HfTa₅C₆ (space group C2/m), dilute Lu impurity
functional: r²SCAN
solution energy of Lu: -1.84 eV
enthalpy of solution of Lu at saturation: 0.01 eV
change in crystal volume on incorporating a single lutetium impurity: 2.0 Å³